DFT results

Crystal, Space group, Case, Theory, Quadrupole coupling eQVzz/h of ²⁷Al [MHz], Net spin on the atom (in its Voronoi cell) [electrons]
alpha-Al₂O₃, R-3c, "copper interstitial, charge +2, spin 1/2, about Ci symmetry, nucleus: Al with 6 O at 1.81 to 1.99 Å and 1 Cu at 2.25 Å, 2.25 Å from the atom with the most spin, mean of 2 alike", r2SCAN on HSE06 geometries, -1.87, -0.003